- monoclinic HfO₂ (1̄11) surface after fluorination (18.3 × 10¹⁴ F atoms/cm²), surface Hf atom (bonded to 4 F and 4 O; 2.3 Å below the adsorbate-free surface's top heavy atom) beside intact adsorbed MoO2Cl2, surface coverage 0.76 nm⁻²: r2SCAN+rVV10 (remark: the surface is metastable, as it has a lower form; a bond of the surface opens) d_min(Hf–F) 1.98 Å, Hf-F bond length (max) 2.21 Å, d_min(Hf–O) 2.07 Å, Hf-O bond length (max) 2.35 Å
- dried a-SiO₂ with strained, exposed Si atoms and 1.4 free OH groups per nm², Hf atom (in F2Hf; bonded to 2 F, and to 3 O of the surface) of reacted HfF4 (split into F2Hf (on O) and 2 × F (on Si)), surface coverage 0.69 nm⁻²: r2SCAN+rVV10 (remark: one small patch, and a learned potential made the glass; the surface is metastable, as it has a lower form; other products may be lower) d_min(Hf–F) 1.90 Å, Hf-F bond length (max) 1.91 Å, min. Hf-O bond length (to surface) 1.94 Å, largest Hf(adsorbate)–O(surface) bond distance 2.44 Å, height z (z = 0 at the top heavy atom of the adsorbate-free surface) 0.0 Å
- a-Al₂O₃ functionalized with OH at 7.2 groups/nm², Hf atom (bonded to 4 F, and to 3 O of the surface) of intact adsorbed HfF4, surface coverage 0.90 nm⁻²: r2SCAN+rVV10 (remark: one small patch, and a learned potential made the glass; the surface is metastable, as it has a lower form; a bond of the surface opens) d_min(Hf–F) 1.92 Å, Hf-F bond length (max) 2.20 Å, min. Hf-O bond length (to surface) 2.30 Å, largest Hf(adsorbate)–O(surface) bond distance 2.35 Å, height z (z = 0 at the top heavy atom of the adsorbate-free surface) 0.2 Å
- clean (110) surface of tungsten, Hf atom (bonded to 4 F, and to W of the surface) of intact adsorbed HfF4, surface coverage 0.88 nm⁻²: r2SCAN+rVV10 d_min(Hf–F) 1.90 Å, Hf-F bond length (max) 2.06 Å, interatomic distance of the Hf-W bond (adsorbate to substrate) 2.77 Å, height z (z = 0 at the top heavy atom of the adsorbate-free surface) 2.4 Å